First-principles data

1. ordered Hf0.75Zr0.25S2 (P2/m): HSE06+D3 energy relative to the R-3m order -0.030 meV/atom
2. Sb2AsTe (P2/m), ordered P2/m structure with 67% unlike-atom pairs: HSE06 (remark: doubtful: it includes the strain energy of another functional's geometry) energy relative to the R-3m order 60.28 meV/atom
3. Au2SnSb (P4/mmm): RPA@r²SCAN energy relative to the R-3m order -6.672 meV/atom
4. Na2BrI (P4/mmm), P2/m order with 67% unlike pairs: PBEsol energy relative to the R-3m order 11.91 meV/atom
5. ThBi (Pm-3m): r²SCAN-L (remark: doubtful: it includes the strain energy of another functional's geometry) energy relative to the R-3m order -327.1 meV/atom
6. IrCo2AgAl4 (C2/m), C2/m order: BEEF-vdW (remark: doubtful: it includes the strain energy of another functional's geometry) energy relative to the R-3m order -4.788 meV/atom
7. LaTlS2 (R-3m), ordered P2/m structure with 50% unlike-atom pairs: PBEsol energy relative to the R-3m order 0.000 meV/atom
8. Y2BiTe (P4/mmm): TM (remark: doubtful: it includes the strain energy of another functional's geometry) energy relative to the R-3m order -5.737 meV/atom